C6TaZr5 (10-1) surface in C2/m, no. 12 | DFT (r2SCAN) | work function 3.68 eV
HfNbSn in I4/mmm, no. 139 | r2SCAN+rVV10 | net moment 0.00 μB/atom
CuGe4Hf2 in Cmcm, no. 63 | DFT (LDA) | bulk modulus 138 GPa
Hg4MgTe5 in I-4, no. 82 | hybrid DFT (HSE06) | calculated least direct gap 0.63 eV
erbium stannate in Fd-3m, no. 227, temperature: 300, mass of: Er, mass: 75.0 | Boltzmann equation in r2SCAN, with Er's mass set to 75 | mean lattice thermal conductivity at 300 K by the Boltzmann equation in r2SCAN, with one element's mass changed 4.42 W/(m K) | lattice thermal conductivity in its best direction at 300 K by the Boltzmann equation in r2SCAN, with one element's mass changed 4.42 W/(m K) | lattice thermal conductivity in its worst direction at 300 K by the Boltzmann equation in r2SCAN, with one element's mass changed 4.42 W/(m K) | ratio of the best direction's lattice thermal conductivity to the worst's at 300 K by the Boltzmann equation in r2SCAN, with one element's mass changed 1.00 | mean lattice thermal conductivity with one isotope of each element at 300 K by the Boltzmann equation in r2SCAN, with one element's mass changed 4.43 W/(m K) | mean width of the phonons, as a share of their frequency, at 300 K by the Boltzmann equation in r2SCAN, with one element's mass changed 4.50 %
pyrochlore lanthanum hafnium oxide in Fd-3m, no. 227 | evGW0 from r2SCAN | least direct gap by evGW0 6.88 eV
Pd2Bi in Cmc21 | r2SCAN+rVV10 | net moment 0.00 μB/atom
B2O6SrTi in R-3, no. 148 | hybrid DFT (HSE06) | volume 11.3 Å³/atom
MgTe5Zn4 in P3m1, no. 156 | HSEsol, of the electrons alone, at long wavelengths | birefringence 0.002 | refractive index 2.615
Cu2SeTe2 in P-1, no. 2 | DFT (r2SCAN) | bulk modulus 37 GPa
Al2Ca3O12Si3 in Ia-3d, no. 230 | hybrid DFT (HSE06) | calculated band gap 7.06 eV
Heusler AlNi2Ta | revTPSS | density 10.44 g/cm³ | states at Fermi level 0.53 per eV per atom
Co2RuSc6 in Immm, no. 71 | DFT (r2SCAN) | volume 18.8 Å³/atom
beta-La2WO6 in P212121 | r2SCAN, of the electrons alone, at long wavelengths | birefringence 0.009 | refractive index 2.171
AlB2-type scandium diboride | Meep, on r2SCAN | wire-grid extinction ratio at 365 nm 23.7 dB | wire-grid transmittance at 365 nm 66 %
defect chalcopyrite cadmium gallium selenide (101) surface | DFT (r2SCAN) | surface energy 0.46 J/m2
Al4Fe3Mn2 (11-20) surface in P-3m1, no. 164 | DFT (r2SCAN) | surface energy 1.77 J/m2
ErLiSn in P63mc, no. 186 | DFT (r2SCAN) | ratio of the second-greatest to the greatest of the three principal plasma energies 1 | share of sunlight that a flat surface absorbs 53 % | transmittance of daylight through a film 10 nm thick 27 % | plasmonic quality −ε1/ε2 at 250 nm 0.133 | reflectance at 250 nm 44 % | contrast of the reflectance between polarisations at 250 nm 8 points
Zr4InC2 in Cmcm | r2SCAN, quasi-harmonic to first order | mean linear thermal expansion at 300 K by r2SCAN 6.9 10⁻⁶/K | mean linear thermal expansion from 300 to 1000 K by r2SCAN 7.62 10⁻⁶/K | mean Grüneisen parameter at 300 K by r2SCAN 1.47 | thermal pressure coefficient at 300 K by r2SCAN 3.05 MPa/K
AlFe2Nd in Pmma, no. 51 | r2SCAN+DMFT at 600 K with a fixed double counting, paramagnetic, with an assumed rate for phonons | resistivity at 600 K by DMFT 124 μΩ cm | paramagnet's Seebeck coefficient at 600 K by DMFT -10 μV/K
Be4Te3Se in P-43m, (331) surface | r2SCAN+rVV10 (remark: may be polar) | surface energy 0.75 J/m2
MgAl2SiN4 in I-42m | TASK | calculated excess of the least direct gap over the band gap in TASK 0.24 eV
baddeleyite-type niobium oxynitride in P21/c, no. 14 | DFT (r2SCAN) | electronic permittivity by r2SCAN 9.40
BaIrO5Sr2 in Immm, no. 71 | DFT (r2SCAN) | density 7.11 g/cm³ | energy above competing phases 9 meV/atom | cohesive energy 5.37 eV/atom | states at Fermi level 0.21 per eV per atom